crystal, symmetry, system, functional, remark, surface energy [J/m²]
InSe3(011) slab, P1, -, r2SCAN+rVV10, -, 0.18
Ta4Cu3O12(11-23) slab, R3c, -, r²SCAN, -, 1.14
digallium tritelluride (Ga2Te3), I-4, (118) slab, r2SCAN+rVV10, -, 0.42
B4O3N2, Cmcm, (001) surface, r²SCAN, -, 0.05
Zn2MgO3(150) slab, Immm, -, r²SCAN, -, 1.13
Mo15N16(130) slab, Cm, -, r²SCAN, -, 2.27
V6Mg4Ca5O24(101) slab, I4122, -, r²SCAN, may be polar, 1.17
Al2SnS4, I422, (100) surface, r²SCAN, perhaps lowered by a distortion, 0.17
FeReVSi(311) slab, F-43m, without spin polarization, r²SCAN, -, 3.37
Al19Zn20Sb3As20S18(010) slab, Cm, -, r²SCAN, may be polar, 0.63
Ba2ScWO5N, I4mm, (211) surface, r²SCAN, -, 1.19
Hf7B10N2(0001) slab, P-6m2, -, PBEsol, -, 3.08